Computed values

the reaction Co(EtCp)2(g) + 5 CH3CH(CH3)OH(g) → Co(s) + 5 CH3C(CH3)O(g) + 7 C2H4(g) was studied in ωB97M-V with measured sublimation enthalpies (remark: this method missed its lab check), where its reaction enthalpy ΔH at T = 298 K equals 4.52 eV. Within ωB97M(2) with measured sublimation enthalpies, the overall reaction WCl6(g) + 6 HI(g) → W(s) + 3 I2(g) + 6 HCl(g) (remark: the same calculation in ωB97M-V missed its lab check) is found to have a reaction enthalpy ΔH at T = 298 K of 0.83 eV.